DFT results

When sodium in place of an tungsten atom in amorphous WSi<sub>2</sub> (mean of the per-site values) is calculated with PBEsol on r²SCAN geometries (remark: not checked against measurements; a learned potential made the glass; some hops don't start from their lowest state; some hops differ from the host atom's; only 1 site gave a value; sites were chosen for an easy hop of the host's atom), the binding energy of the solute–V_W pair at neighbouring sites (positive = bound) is 0.09 eV and the vacancy-hop activation energy relative to W self-diffusion (migration barrier difference minus binding energy) is -2.25 eV.
When Au on W's site in amorphous W39Si23N38 (mean over sites) is calculated with PBEsol on r²SCAN geometries (remark: not checked against measurements; a learned potential made the glass; only 1 site gave a value; sites were chosen for an easy hop of the host's atom), the binding energy of the solute–V_W pair at neighbouring sites (positive = bound) is 1.25 eV and the vacancy-hop activation energy relative to W self-diffusion (migration barrier difference minus binding energy) is -1.45 eV.
We ran r2SCAN on sodium in place of an tungsten atom in amorphous Ru<sub>46</sub>W<sub>28</sub>N<sub>26</sub> (mean of the per-site values) (remark: not checked against measurements; a learned potential made the glass; only 1 site gave a value; sites were chosen for an easy hop of the host's atom) and found that its binding energy of the solute–V_W pair at neighbouring sites (positive = bound) is -0.75 eV, its hopping barrier to a neighbouring vacant W site is 0.19 eV and its vacancy-hop activation energy relative to W self-diffusion (migration barrier difference minus binding energy) is -0.50 eV.
When zirconium in place of an tungsten atom in amorphous Ni<sub>55</sub>W<sub>45</sub> (mean of the per-site values) is calculated with RPBE on r²SCAN geometries (remark: not checked against measurements; a learned potential made the glass; only 1 site gave a value; sites were chosen for an easy hop of the host's atom), the binding energy of the solute–V_W pair at neighbouring sites (positive = bound) is 0.37 eV.
When titanium in place of an tungsten atom in amorphous W<sub>64</sub>B<sub>20</sub>N<sub>16</sub> (mean of the per-site values) is calculated with RPBE on r²SCAN geometries (remark: not checked against measurements; a learned potential made the glass; sites were chosen for an easy hop of the host's atom), the binding energy of the solute–V_W pair at neighbouring sites (positive = bound) is 0.34 eV.